Task: estimate the PBEsol+SOC result for a two-dimensional crystal of SnSSe (remark: doubtful).
Answer: ionisation energy 6.26 eV

Q: What does PBE+U give for glaserite-type V2ScK3O8?
A: The maximum local spin moment is 0.000 μ_B.

Task: estimate the PBEsol result for hexagonal NbCuLi2O4 (#187).
Answer: unit cell dimension a 3.384 Å, lattice constant c 9.154 Å, density ρ 4.285 g cm⁻³ and average nearest-neighbor distance 1.958 Å

Task: estimate the LDA (VWN) result for hexagonal Nb3WS8 (#187) ((0001) biaxial strain, ε = +1%).
Answer: calculated electronic band gap 0.00 eV

Task: estimate the AM05 result for rhombohedral cadmium zirconate (CdZrO3) (#161) (+1% equibiaxial strain in (10-10), other strain components zero).
Answer: hole eff. mass (directional harmonic avg.) 2.138 m_0, strain energy 2.898 meV atom⁻¹ and mean in-plane stress σ_∥ (positive = tensile) 3.483 GPa

Q: What does PBE+D3(BJ) give for orthorhombic gold dioxide (AuO2) (#63) (remark: doubtful)?
A: The ΔE_f is 0.27 eV per atom.

Task: estimate the PET-OMat-S (machine-learned potential) result for orthorhombic ordered Ta1.5Nb1.5Si2 (#38) ((001) biaxial strain, ε = -0.8%).
Answer: mean atomic volume 15.8 Å³/atom

Task: estimate the bond-order (force field) result for tetragonal ordered Cd0.5Zn0.5Te (#115) ((110) biaxial strain, ε = +1.2%).
Answer: mean atomic volume 31.0 Å³/atom

Q: What does r²SCAN give for CuMnP (P4/nmm) (+2.4% uniaxial strain along [100])?
A: The density of states within about 0.2 eV of the Fermi energy is 0.163 states/eV per atom and the maximum local spin moment is 3.544 μ_B.

Task: estimate the SCAN result for tetragonal sodium ferrite (NaFeO2) (#92) (P41212 starting geometry) (remark: not the ground state; doubtful: it includes the strain energy of another functional's geometry).
Answer: ΔE_f -1.75 eV per atom
Experiment gives Na2Fe2O4 (phase not stated) a formation enthalpy of -1330.5 kJ/mol (298 K).

Task: estimate the PBEsol result for Sn2HfTiO6 (Amm2).
Answer: calculated electronic band gap 1.92 eV

Task: estimate the WC result for a two-dimensional crystal of nickel monoxide (NiO).
Answer: E_vac − E_F 4.94 eV